Crystal, System, Functional, Remark, Result
amorphous oxide of Ga and Zn in the atomic ratio 5:1, "O atom (bonded to 3 Ga; 2.63 Å from the defect) at an O vacancy holding two H (charge +2; as one H on metal and a hydroxyl; the missing O was bonded to 3 Ga; nearest metals Ga at 1.6 Å, Ga at 2.6 Å, Ga at 3.0 Å, Ga at 3.3 Å and Ga at 3.3 Å)", HSE06 on r2SCAN geometries, such values missed their lab check; a learned potential made the glass, quadrupole coupling C_Q of ¹⁷O 5.62 MHz
amorphous oxide of In and Ga in the atomic ratio 2:1, "O atom (bonded to 3 In and 1 Ga; 2.45 Å from the defect) at an O vacancy holding one H (charge -1; as H on metal; the missing O was bonded to 2 In and 2 Ga; nearest metals In at 1.9 Å, Ga at 2.1 Å, In at 2.2 Å, Ga at 2.3 Å and Ga at 3.4 Å)", HSE06 on r2SCAN geometries, "such values missed their lab check; a learned potential made the glass; it may ionize in a larger cell; metals trap two of the electrons, and in HSE06 such forms are almost never as stable as charge +1; includes a lasting rearrangement of the glass", quadrupole coupling C_Q of ¹⁷O 4.37 MHz
amorphous oxide of In and Ga in the atomic ratio 1:2, "O atom (bonded to 1 In and 3 Ga; 2.52 Å from the defect) at an O vacancy holding two H (charge +2; as one H on metal and a hydroxyl; the missing O was bonded to 1 In and 2 Ga; nearest metals Ga at 1.9 Å, In at 2.2 Å, Ga at 2.5 Å, Ga at 2.8 Å and Ga at 3.6 Å)", r2SCAN, "such values missed their lab check; a learned potential made the glass; the sign means little, as η is near 1", quadrupole coupling C_Q of ¹⁷O 1.82 MHz; field-gradient asymmetry η 0.90
amorphous oxide of Ga and Zn in the atomic ratio 1:1, "O atom (bonded to 2 Ga and 1 Zn; 3.98 Å from the defect) at an O vacancy holding one H (charge -1; as H on metal; the missing O was bonded to 1 Ga and 3 Zn; nearest metals Zn at 1.7 Å, Ga at 1.7 Å, Zn at 1.8 Å, Zn at 2.1 Å and Zn at 3.7 Å)", HSE06 on r2SCAN geometries, such values missed their lab check; a learned potential made the glass; it may ionize in a larger cell; metals trap two of the electrons, quadrupole coupling C_Q of ¹⁷O 5.51 MHz
amorphous In-Zn oxide (In:Zn = 5:1), "O atom (bonded to 3 In at 2.05 to 2.09 Å), defect-free, quenched sample 4", r2SCAN with semicore states, such values missed their lab check; a learned potential made the glass, quadrupole coupling C_Q of ¹⁷O 4.99 MHz
amorphous oxide of In and Zn in the atomic ratio 2:1, "O atom (bonded to 4 In; 3.63 Å from the defect) at an O vacancy holding two H (charge +2; as one H on metal and a hydroxyl; the missing O was bonded to 4 In; nearest metals In at 1.9 Å, In at 2.4 Å, In at 2.5 Å, In at 2.9 Å and Zn at 3.5 Å)", LAK on r2SCAN geometries, such values missed their lab check; a learned potential made the glass, quadrupole coupling C_Q of ¹⁷O -2.16 MHz
a-InGaZnO (In:Ga:Zn = 10:1:1), "O atom (bonded to 2 In and 1 Zn; 3.24 Å from the defect) at an O vacancy holding one H (charge -1; as H on metal; the missing O was bonded to 4 In; nearest metals In at 2.0 Å, In at 2.0 Å, In at 2.5 Å, In at 2.5 Å and Zn at 3.4 Å)", LAK on r2SCAN geometries, "such values missed their lab check; a learned potential made the glass; it may ionize in a larger cell; metals trap two of the electrons, and in HSE06 such forms are almost never as stable as charge +1", quadrupole coupling C_Q of ¹⁷O 3.66 MHz
amorphous-phase Ga₂O₃, "O atom (bonded to 3 Ga; 3.61 Å from the defect) at an O vacancy holding one H (charge -1; as H on metal; the missing O was bonded to 3 Ga; nearest metals Ga at 1.6 Å, Ga at 1.9 Å, Ga at 2.1 Å, Ga at 3.2 Å and Ga at 3.4 Å)", HSE06 on r2SCAN geometries, such values missed their lab check; a learned potential made the glass; metals trap two of the electrons, quadrupole coupling C_Q of ¹⁷O 4.73 MHz
a-InGaZnO (In:Ga:Zn = 1:4:1), "O atom (bonded to 1 In, 2 Ga and 1 Zn at 1.84 to 2.23 Å), pristine structure from quench run 8", r2SCAN with semicore states, such values missed their lab check; a learned potential made the glass, quadrupole coupling C_Q of ¹⁷O -3.66 MHz
amorphous oxide of In and Ga in the atomic ratio 1:5, "O atom (bonded to 3 Ga; 2.68 Å from the defect) (the lower in coupling of 2 such) at an O vacancy holding two H (charge 0; as two H on metals; the missing O was bonded to 3 Ga; nearest metals Ga at 1.9 Å, Ga at 2.0 Å, Ga at 2.1 Å, Ga at 3.7 Å and Ga at 3.9 Å)", LAK on r2SCAN geometries, such values missed their lab check; a learned potential made the glass, quadrupole coupling C_Q of ¹⁷O 3.43 MHz
amorphous oxide of In and Ga in the atomic ratio 1:1, "O atom (bonded to 1 In and 2 Ga; 3.21 Å from the defect) at interstitial H (charge -1; as a hydroxyl; nearest metals Ga at 2.4 Å, In at 2.5 Å, In at 2.6 Å, Ga at 2.6 Å and Ga at 2.8 Å)", LAK on r2SCAN geometries, "such values missed their lab check; a learned potential made the glass; it may ionize in a larger cell; metals trap two of the electrons, and in HSE06 such forms are almost never as stable as charge +1; includes a lasting rearrangement of the glass", quadrupole coupling C_Q of ¹⁷O 4.97 MHz
a-InGaZnO (In:Ga:Zn = 2:3:1), "O atom (bonded to 1 In, 1 Ga and 1 Zn at 1.82 to 2.09 Å), pristine structure from quench run 5", LAK on r2SCAN geometries, such values missed their lab check; a learned potential made the glass, quadrupole coupling C_Q of ¹⁷O 4.88 MHz
amorphous InGaZnO4 of low density (5.24 g/cm³), "O atom (bonded to 2 In and 2 Zn; 3.01 Å from the defect) at an O vacancy with one H 3.9 Å away (charge -1; as H on metal; the missing O was bonded to 2 In and 1 Ga; the metals nearest to the vacant site are In at 1.6 Å, In at 2.0 Å, In at 2.9 Å, In at 3.5 Å and Ga at 3.5 Å)", r2SCAN, "such values missed their lab check; a learned potential made the glass; metals trap two of the electrons, and in HSE06 such forms are almost never as stable as charge +1", quadrupole coupling C_Q of ¹⁷O 3.73 MHz; field-gradient asymmetry η 0.56
a-InGaZnO (In:Ga:Zn = 3:2:1), "O atom (bonded to 1 In and 2 Ga; 3.08 Å from the defect) at an O vacancy (charge +2; the missing O was bonded to 4 In; nearest metals In at 2.3 Å, In at 2.5 Å, In at 2.6 Å, In at 2.9 Å and In at 3.2 Å)", LAK on r2SCAN geometries, such values missed their lab check; a learned potential made the glass, quadrupole coupling C_Q of ¹⁷O 5.11 MHz
amorphous oxide of Ga and Zn in the atomic ratio 1:2, "O atom (bonded to 1 Ga and 3 Zn; to 1 Ga and 2 Zn without the defect; 2.97 Å from the defect) at an O vacancy (charge 0; the missing O was bonded to 1 Ga and 2 Zn; nearest metals Zn at 1.3 Å, Ga at 1.6 Å, Zn at 1.7 Å, Zn at 3.4 Å and Ga at 3.5 Å)", LAK on r2SCAN geometries, such values missed their lab check; a learned potential made the glass, quadrupole coupling C_Q of ¹⁷O -3.12 MHz
amorphous In-Ga-Zn oxide (In:Ga:Zn = 1:1:2), "O atom (bonded to 1 In, 1 Ga and 1 Zn; to 2 In, 1 Ga and 1 Zn without the defect; 3.69 Å from the defect) at an O vacancy holding two H (charge 0; as two H on metals; the missing O was bonded to 2 In and 2 Zn; nearest metals Zn at 1.8 Å, In at 2.2 Å, In at 2.4 Å, Zn at 2.6 Å and Ga at 3.3 Å)", HSE06 on r2SCAN geometries, such values missed their lab check; a learned potential made the glass, quadrupole coupling C_Q of ¹⁷O 3.79 MHz
a-InGaZnO (In:Ga:Zn = 2:1:3), "O atom (bonded to 1 Ga and 2 Zn at 1.81 to 1.98 Å), pristine structure from quench run 7", r2SCAN with semicore states, such values missed their lab check; a learned potential made the glass, quadrupole coupling C_Q of ¹⁷O 3.24 MHz
amorphous In-Zn oxide (In:Zn = 1:5), "O atom (bonded to 4 Zn at 1.97 to 2.05 Å), defect-free, quenched sample 5", LAK on r2SCAN geometries, such values missed their lab check; a learned potential made the glass, quadrupole coupling C_Q of ¹⁷O 4.03 MHz